Calculated properties

ZnSnSe2 [R3m, no. 160], ultrathin sheet, 2 layers by PBE+D3(BJ) (remark: doubtful) → electron affinity 5.65 eV
Sn2MgGeO4 [Pm, no. 6] by optB88-vdW → hole mass (harmonic mean over directions) 1.185 m_e
BN [Fmm2, no. 42], ultrathin sheet, 1 layer by HSE03 → electron affinity 1.07 eV [experiment: BN (cubic, F-43m): electron affinity -0.3 eV]
Zn2Li2AsP [P-4m2, no. 115] by PBEsol+D3 → calculated band gap 0.85 eV
TlAuI4 [P2_1/c, no. 14] by rev-vdW-DF2 → lattice constant a 8.251 Å, lattice constant b 4.853 Å, lattice constant c 13.85 Å, density 6.316 g/cm³, mean distance to the nearest neighbour 2.803 Å, β of the conventional cell 120.5 °
BiSb5Se3Te6 [Cm, no. 8], neutral copper interstitial, 45-atom cell, from the pure elements by PET-OMAD-S+D3(BJ) (machine-learned potential) → formation energy 0.93 eV
CdZn2S3 [P3m1], Cu substituting for Cd, 1 in 4 by WC (remark: doubtful: the moment doesn't fit the electron count, so bands are partly filled on this k-mesh) → net spin moment of the cell 0.556 μB, largest spin moment on one atom 0.180 μB
AlAs [Imm2, no. 44], neutral vacant arsenic site, under -1.6% of biaxial strain in the (110) plane, 32-atom cell, Al-rich by DFT-PBE (remark: doubtful: it includes the strain energy of another functional's geometry) → formation energy 2.63 eV
AlFe (110) surface [Pm-3m, no. 221], 6.2 Å film by DFT-r2SCAN (remark: doubtful: it includes the strain energy of another functional's geometry) → surface energy 1.73 J/m²
Al3In2AsSb4 [R3m, no. 160] by DFT-PBE → volume 31.3 Å³ per atom
BiSb3S3Te3 [Cm, no. 8], ultrathin sheet, 2 layers by PBE+D3(BJ) (remark: doubtful) → electron affinity 5.55 eV
AlN (11-20) surface, 6.3 Å film by DFT-PBE → calculated band gap 2.75 eV [experiment: bulk AlN (2H, P63mc): band gap 6.2 eV (300 K)]